## CdHg2Zn2S5 (space group I-4m2), constrained to the CdHg2Zn2Se5 lattice
DSH results
calculated band-gap energy: 1.5 eV

## CsYHgF6 (space group P312), uniaxially strained by -1% along [0001]
HSE12+SOC results
calculated band-gap energy: 5.9 eV

## rutile molybdenum dioxide
LDA (VWN) results
calculated band-gap energy: 0.0 eV

## ScAlN2 (space group P3m1), +2% equibiaxial strain in (11-20)
OFR2 results
calculated band-gap energy: 3.1 eV

## InGaAs2 (space group R3m)
hybrid DFT (HSE06) results
calculated band-gap energy: 0.5 eV
measured: Ga0.5In0.5As (alloy, F-43m): band gap 0.72 eV (polycrystal, 300 K, direct, n = 5e16 to 2.5e18 cm-3, photoconductivity)

## Ba2CaZn3O3S3 (space group R3)
DD-r²SCANH results
calculated band-gap energy: 4.4 eV

## chlorine (space group P21/c), at a pressure of 3 GPa
HSE12s results
calculated band-gap energy: 3.7 eV

## CsSrH2F (space group P4/mmm), at 0.5 GPa
hybrid DFT (HSE06) results
calculated band-gap energy: 3.8 eV